Simulation summary

1. low-density a-InGaZnO4 model with ρ = 5.53 g·cm⁻³, O atom (bonded to 2 In and 2 Zn; 2.71 Å from the defect) at an O vacancy holding one H (charge +1; as H on metal; the missing O was bonded to 3 In and 1 Zn; nearest metals In at 1.8 Å, In at 2.5 Å, In at 2.8 Å, In at 2.9 Å and Zn at 3.0 Å): r2SCAN (remark: not checked against measurements; a learned potential made the glass; without the cell's charged background, about 0.2 eV higher per unit of positive charge; with the core hole its sign may differ) initial-state O 1s core-level binding energy shift relative to the O average in the defect-free film 0.28 eV, initial-state contribution to the O 1s binding energy shift, referenced to the same atom with no defect present -0.09 eV